Calculated properties

[r2SCAN+rVV10] Ag3NSeO3 (R3c), (11-20) surface: electron affinity (semilocal DFT) = 4.57 eV, IE (semilocal DFT) = 5.47 eV
[r2SCAN+rVV10] La2BiTe (I41/amd): magnetization M = 0.0 μB/atom
[r2SCAN] SrTiO3 (R-3): calculated density = 4.61 g/cm3, decomposition energy (negative if stable) = 126 meV atom⁻¹, cohesive energy (E_coh) = 6.33 eV atom⁻¹ [observed: SrTiO3 (Pm-3m): density 5.1 g/cm³ (synthetic, specific gravity)]
[r2SCAN] L12 MnNi3 (Pm-3m), interstitial Be: single-atom beryllium binding energy in the host = -0.87 eV, ΔV_rel(Be_i) = 10.1 Å³, difference in total cell magnetic moment (with minus without one interstitial Be atom) = 0.92 μ_B
[r2SCAN] orthorhombic SrMgCu₁₀ (No. 47), (001) surface: γ_surf = 1.2 J m-2
[r2SCAN] tetragonal Fe₁₁Os₅ (No. 123): lowest energy change on exchanging the positions of two dissimilar atoms = -0.15 eV
[r2SCAN+rVV10] Zn2BeO3 (Cmc21), (110) surface: γ_surf = 1.5 J m-2
[r2SCAN] tetragonal triiron phosphide (No. 82): shear modulus = 74 GPa, Young's modulus = 194 GPa
[HSE06] monoclinic VCl₃·6H₂O (No. 14): calculated lowest direct bandgap = 3.46 eV
[r2SCAN] orthorhombic SrPrCuSe₃ (No. 62): lowest energy change on exchanging the positions of two dissimilar atoms = 0.55 eV
[r2SCAN+rVV10] orthorhombic LiSr₂InGe₂ (No. 62): K0 = 44 GPa
[r2SCAN, against HSE06's band edges] tetragonal ZnBeGe₂N₄ (No. 82), Au dopant on a Ge site: donor ionization energy ΔED from the conduction band edge = 3.01 eV, acceptor CTL w.r.t. VBM = 1.52 eV, depth ΔE of the deepest defect level from the closer of Ec and Ev = 1.52 eV
[r2SCAN] tetragonal Sc₂RhIn (No. 123): shear modulus = 37 GPa, Young's modulus = 99 GPa
[RPBE] monoclinic CuCd₂InSe₄ (No. 8), (010) surface (remark: relaxed again to a volume 10% larger than its try's): E_ads of CO (RPBE) = -0.40 eV, E_ads of COOH (RPBE) = 0.45 eV, ΔE_CO* − ΔE_COOH* calculated with RPBE = -0.84 eV
[PBEsol] cubic Hf₆Al₂N (No. 225): calculated density = 11.56 g/cm3, decomposition energy (negative if stable) = 89 meV atom⁻¹, Fermi-level density of states = 1.00 per eV per atom
[r2SCANh] monoclinic Hg₂ZnSe₃ (No. 9): average volume per atom = 27 Å3/atom